{"compound": "a shorted capacitor of tetragonal (P42/nmc) Hf0.5Zr0.5O2 (100) between Ti-ended TiN(111) electrodes", "system": "8 cation planes thick, ordered alloy, clamped to the polar phase's lattice, pseudocubic indices, fourfold axis in the plane along the polar phase's long axis, rock-salt TiN strained to fit the film, abrupt single-domain model", "method": "PBEsol with a finer k-mesh on r²SCAN+rVV10 geometries", "remark": "the same calculation in HSE06 missed its lab check", "electron barrier (mean of both interfaces) [eV]": 0.46, "hole barrier (mean of both interfaces) [eV]": 3.79}
{"compound": "In-Ga-O in the amorphous phase (In:Ga at. ratio 2:1)", "system": "O atom (neighbours Ga at 1.91 Å (which has 4 O), In at 2.15 Å (4 O), In at 2.23 Å (6 O), In at 2.30 Å (5 O); 2.61 Å from the defect) at an O vacancy holding one H (charge -1; as H on metal; the missing O was bonded to 3 In and 1 Ga; nearest metals In at 1.7 Å, Ga at 2.2 Å, In at 2.2 Å, Ga at 2.5 Å and Ga at 3.5 Å)", "method": "LAK on r²SCAN geometries", "remark": "such values missed their lab check; a learned potential made the glass; metals trap two of the electrons, and in HSE06 such forms are almost never as stable as charge +1; the sign means little, as η is near 1", "quadrupole coupling C_Q of ¹⁷O [MHz]": -1.67, "field-gradient asymmetry η": 0.90}
{"compound": "isolated neutral Cr–Pb atom pair", "system": "μ < 0 if Pb is δ−, lowest-energy electronic solution found", "method": "scalar-relativistic r²SCAN", "dipole moment (2.2 Å apart) [D]": -2.39, "dipole moment (2.4 Å apart) [D]": -2.08}
{"compound": "reaction Al(N(CH3)2)* → Al* + N(CH3)2* on Al-terminated θ-CuAl2(001)", "method": "harmonic transition-state theory on rev-vdW-DF2", "remark": "this method missed its lab check on barriers", "log10 of the forward rate constant in s⁻¹ (200 °C)": 7.4, "log10 of the forward rate constant in s⁻¹ (300 °C)": 8.4, "log10 of the forward rate constant in s⁻¹ (400 °C)": 9.2, "log10 of the backward rate constant in s⁻¹ (300 °C, per site at unit coverages)": 7.4}
{"compound": "B1 MgO", "system": "P dopant on an O site, total spin moment of 2 μB in the +1 charge state and 1 μB in the 0 charge state", "method": "HISS", "remark": "the carrier changes its orbital on the way; such barriers missed their lab check, and real ones can be far lower", "Marcus capture barrier (hole capture at charge 0) [eV]": 0.53}
{"compound": "a-InGaZnO4 cooled at a rate of 3 × 10¹² K/s", "system": "In atom (bonded to 5 O; 3.21 Å from the defect) at interstitial H (charge -1; as a hydroxyl; nearest metals Ga at 2.4 Å, Ga at 2.4 Å, Zn at 2.5 Å, In at 3.1 Å and In at 3.2 Å)", "method": "HSE06 on r²SCAN geometries", "remark": "such values missed their lab check, which had only other elements; a learned potential made the glass; metals trap two of the electrons, and in HSE06 such forms are almost never as stable as charge +1; includes a lasting rearrangement of the glass; the sign means little, as η is near 1", "quadrupole coupling C_Q of ¹¹⁵In [MHz]": 112}
{"compound": "CHCHCHCC* → CHCHCH* + C2* on Si-terminated PtSi(011) (b < a < c)", "method": "harmonic transition-state theory on rev-vdW-DF2", "remark": "this method missed its lab check on barriers; the surface itself rearranges", "log10 of the forward rate constant in s⁻¹ (200 °C)": -7.7, "log10 of the forward rate constant in s⁻¹ (300 °C)": -3.9, "log10 of the forward rate constant in s⁻¹ (400 °C)": -1.3}
{"compound": "4H-SiC", "space_group": "P63mc", "system": "As on Si's site next to interstitial O, 4H polytype, charge -1, on the Si site with 4 C at 1.88 to 1.89 Å, atom: As with 4 C at 1.94 Å, part of the defect", "method": "HSE06 ΔSCF on r²SCAN geometries", "remark": "such values missed their lab check", "core-level As 3d binding-energy shift (relative to As on Si's site at charge +1) [eV]": -0.82}
{"compound": "Si(111) capped by a monolayer of F, one on each topmost Si", "system": "etch step (*Si)3Si• + XeF2(g) → (*Si)3SiF + XeF(g) (the dangling bond taking F from XeF2), 1.15 nm² slab cell", "method": "rev-vdW-DF2//r²SCAN+rVV10", "remark": "r2SCAN+rVV10 missed its lab check on barriers; no saddle was found; semilocal DFT tends to lower or remove radicals' barriers; the barrier from the intact adsorbed state is unknown", "overall barrier (largest rise from any state to a later one, desorption included) [eV]": 0.08}
{"compound": "the gas-phase dissociative ionization e⁻ + AlCl3(SMe2) → AlCl3 + Me2S⁺ + 2 e⁻", "method": "ωB97M-V//ωB97X-D3(BJ)", "remark": "not checked against measurements", "thermochemical threshold energy at 0 K [eV]": 9.82}
{"compound": "Cu2O(100) with 5.6 bridging OH per nm² (a model of copper's native oxide), carrying the product of RuCp2 → C10H9Ru* + H* (by C-H scission, and then H2O leaves to the gas, taking the surface's OH with it)", "system": "reaction Ru(C5H5)(C5H4)* + H2 → RuH(C5H4)* + CpH, in-plane cell area 1.43 nm²", "method": "r²SCAN+rVV10", "remark": "the precursor's own reaction is doubtful", "length of the new Ru-H bond in the product [Å]": 1.80}
{"compound": "a single Ru adatom on one layer of pseudomorphic Co on Ru(0001)", "method": "RPBE", "remark": "not checked against measurements; the adatom is metastable, as it's lower once it enters or rearranges the surface; it's partly embedded in the top layer; functionals disagree on its spin; the added element's arrangement is assumed", "barrier for exchange with a surface atom [eV]": 0.359}
{"compound": "silanol-terminated α-quartz SiO2(0001) slab (geminal SiOH: 9.7 nm⁻²)", "system": "surface O atom (bonded to Si, and to O of the adsorbate; 1.8 Å below the adsorbate-free surface's top heavy atom) beside adsorbed atomic O, at a coverage of 0.70/nm²", "method": "r²SCAN on r²SCAN+rVV10 geometries", "remark": "at best metastable, as a reacted form is lower; a bond of the surface opens", "Bader charge of O (ground state) [e]": -0.83}
{"compound": "Ga9Ni13", "space_group": "C2/m, monoclinic", "system": "structure optimized with r2SCAN, axes chosen so that a > c > b", "method": "HSE06 + Boltzmann transport with a constant mean free path", "remark": "the same calculation in r2SCAN missed its lab check", "apparent carrier density from the size of the mean Hall coefficient at 295 K [×10²² cm⁻³]": 26.0, "Hall mobility at 295 K per nm of mean free path [cm²/(V s)]": 0.143}
{"compound": "gas-phase reaction Ta(NMe2)5 + SiH4 → TaH(NMe2)4 + SiH3(NMe2)", "method": "PBE0-D3(BJ)", "remark": "not checked against measurements", "reaction enthalpy at 298 K [kJ/mol]": 18.6, "reaction entropy at 298 K and 1 bar [J/(mol K)]": 57}
{"compound": "the reaction MoO(acac)* → Mo(acac)* + O* on Mo(111)", "system": "acac: acetylacetonate", "method": "optB88-vdW//rev-vdW-DF2", "remark": "this method puts whole depositions too far uphill", "reaction energy (each species adsorbed separately) [eV]": 0.32}
{"compound": "gas-phase protolysis WOCl4 + (CH3)3CNH2 → WO((CH3)3CNH)Cl3 + HCl", "method": "transition-state theory with Eckart tunneling on r²SCAN-D4//ωB97X-D3(BJ)", "remark": "the same calculation in ωB97M-V missed its lab check on rates", "log10 of the rate constant in cm³ molecule⁻¹ s⁻¹ (100 °C, high-pressure limit)": -18.5, "log10 of the rate constant in cm³ molecule⁻¹ s⁻¹ (200 °C, high-pressure limit)": -17.8, "log10 of the rate constant in cm³ molecule⁻¹ s⁻¹ (300 °C, high-pressure limit)": -17.4, "log10 of the rate constant in cm³ molecule⁻¹ s⁻¹ (400 °C, high-pressure limit)": -17.0}
{"compound": "the gas-phase protolysis SiHCl3 + HCOOH → SiHCl2OCHO + HCl", "method": "ωB97X-D3(BJ)", "Si-Cl distance (reacting bond in the first reactant) [Å]": 2.03, "Si-Cl Mayer bond order (reacting bond in the first reactant)": 1.22, "Hirshfeld charge on the Si in the first reactant [e]": 0.35, "H-O distance (reacting bond in the second reactant) [Å]": 0.97, "H-O Mayer bond order (reacting bond in the second reactant)": 0.95}
{"compound": "lone Cu atom adsorbed on Ir(111) with both in-plane lattice constants expanded by 1.5%", "method": "transition-state theory on RPBE with r²SCAN+rVV10's prefactor", "remark": "not checked against measurements", "rate per path of hopping in the easiest direction (25 °C) [s⁻¹]": 1e+10, "rate per path of hopping in the easiest direction (100 °C) [s⁻¹]": 3e+10, "rate per path of hopping in the easiest direction (250 °C) [s⁻¹]": 1e+11}
{"compound": "reaction Rh(cyclo[CH2CH2CHCHCH2CHCHCH])(acac)* → Rh(acac)* + cyclo[CH2CH2CHCHCH2CHCHCH]* on Rh(211)", "system": "acac: acetylacetonate", "method": "harmonic transition-state theory on rev-vdW-DF2", "remark": "this method missed its lab check on barriers", "log10 of the forward rate constant in s⁻¹ (200 °C)": 7.5, "log10 of the forward rate constant in s⁻¹ (300 °C)": 8.4, "log10 of the forward rate constant in s⁻¹ (400 °C)": 9.1, "log10 of the backward rate constant in s⁻¹ (300 °C, per site at unit coverages)": 7.0}
{"compound": "otherwise bare GaN(10-10) with its in-plane lattice constants changed by +3.0%", "system": "reaction NH3(g) + CH3* → NH2* + CH4(g) (exchange with a surface group; the molecule's H atom bonds to the surface group's C atom, and the rest of the molecule stays on the surface) at a surface Ga atom, neighbouring N site occupied by H, cell area 1.40 nm²", "method": "rev-vdW-DF2//r²SCAN+rVV10", "remark": "not checked against measurements", "adsorption energy before reaction (negative if bound) [eV]": -1.43, "reaction energy (from the separated reactants to the separated products) [eV]": 0.08, "reaction energy (from the separated reactants to the adsorbed products, before desorption) [eV]": -0.15, "desorption energy of the gaseous product [eV]": 0.23}
{"compound": "antiparallel bilayer of WSe2 in AbA BaB stacking", "system": "sites labeled bottom to top, uppercase for anions and lowercase for cations", "method": "DFT-LDA", "remark": "not checked against measurements", "interlayer spacing between the facing atomic planes [Å]": 3.064, "interlayer shear mode of rigid layers [cm-1]": 17.8, "interlayer breathing mode of rigid layers [cm-1]": 27.7}
{"compound": "isolated neutral Si–Cu atom pair", "system": "lowest electronic state found, head-on collision, vs. center-of-mass energy", "method": "scalar-relativistic ωB97M-V", "remark": "not checked against measurements", "distance of closest approach (at 1000 eV) [Å]": 0.4614, "distance of closest approach (at 3000 eV) [Å]": 0.3077}
{"compound": "anti-aligned SnSe2 bilayer with a lateral offset midway between those of AbC AcB and AbC BaC stacking", "system": "out-of-plane pressure of 2 GPa, stacking labeled bottom to top, anions in uppercase", "method": "rev-vdW-DF2", "remark": "not checked against measurements; sensitive to the choice of valence shells", "energy (enthalpy) relative to AbC AcB stacking [meV per unit cell]": 50.04, "interlayer spacing between the facing atomic planes [Å]": 2.745}
{"compound": "InN", "space_group": "P6_3mc, hexagonal", "system": "Sn_In at the (0001) I2 stacking fault, in the q = +1 charge state", "method": "PBEsol on r²SCAN geometries", "remark": "not checked against measurements", "segregation energy (on the site nearest the fault plane, negative if bound, from the side of the polar fault on which the guest's energy is lower) [eV]": 0.111, "segregation energy (on the lowest site near the fault, negative if bound, from the side of the polar fault on which the guest's energy is lower) [eV]": 0.004}
{"compound": "adatom of Mo on free-standing monolayer MoS2 (2H) under 2% biaxial compression", "method": "HSE", "remark": "the same atoms are lower as another defect; such values missed their lab check", "transition level above valence band (+1/0) [eV]": 1.47, "transition level below conduction band (+1/0) [eV]": 1.03, "transition level relative to the vacuum level (+1/0) [eV]": -4.81}
{"compound": "InGaZnO4 (R3m) with Be on 11.1% of the Zn sites (1.4×10²¹ cm⁻³)", "system": "crystal with Ga and Zn in separate layers, periodic array of neutral dopants, at the undoped r2SCAN lattice, no spin-orbit coupling", "method": "r²SCAN", "remark": "not checked against measurements", "number of free carriers per dopant in the host's bands": 0.00}
{"compound": "polar orthorhombic (Pca21) HfO2 with Ti on 3.12% of the cation sites", "system": "stress-free, one quasi-random Hf31TiO64 cell, uniform polarization reversal through the tetragonal structure", "method": "r²SCAN+rVV10", "remark": "this method missed its lab check; real films switch at far lower fields", "intrinsic coercive field from the path's steepest slope (forward) [MV/cm]": 17.9, "intrinsic coercive field from the path's steepest slope (backward) [MV/cm]": 18.3}
{"compound": "CaSi", "space_group": "Cmcm", "system": "off-center N on Si's site", "method": "r²SCAN", "relaxation volume (192-site supercell) [Å³]": -5.0, "distance from the defect atom to the nearest Si atom [Å]": 1.82, "displacement of the N defect atom from the center of its site [Å]": 1.19, "Bader charge of the N defect atom [e]": -2.05}
{"compound": "gas-phase reaction WF6 + Si(NH2)4 → W(NH2)F5 + SiF(NH2)3", "system": "second reactant: a molecular model of an amino group; surface modeled: silicon nitride", "method": "transition-state theory with Eckart tunneling on PBE0-D3(BJ)//ωB97X-D3(BJ)", "remark": "not checked against measurements; part of the path wasn't followed, so the barrier may be higher", "log10 of the rate constant in cm³ molecule⁻¹ s⁻¹ (100 °C, high-pressure limit)": -20.6, "log10 of the rate constant in cm³ molecule⁻¹ s⁻¹ (200 °C, high-pressure limit)": -19.5, "log10 of the rate constant in cm³ molecule⁻¹ s⁻¹ (300 °C, high-pressure limit)": -18.8, "log10 of the rate constant in cm³ molecule⁻¹ s⁻¹ (400 °C, high-pressure limit)": -18.3}
{"compound": "tetragonal (P42/nmc) Hf0.5Zr0.5O2 with Sc on 6.25% of the cation sites and compensating vacancies on 1.56% of the O sites", "system": "clamped to the polar phase's (111) plane at -1% biaxial strain, in its own lowest orientation, one quasi-random Hf15Zr15Sc2O63 cell", "method": "DFT-LDA", "remark": "not checked against measurements", "shortest edge of the pseudocubic cell [Å]": 5.000, "middle edge of the pseudocubic cell [Å]": 5.004, "longest edge of the pseudocubic cell [Å]": 5.092}
{"compound": "α-Al2O3", "space_group": "R-3c", "system": "interstitial Mn", "method": "r²SCAN", "remark": "a lower state may be missing", "local moment on the Mn atom (charge +3, in its PAW sphere) [μB]": 1.86, "local moment on the Mn atom (charge +2, in its PAW sphere) [μB]": 0.93}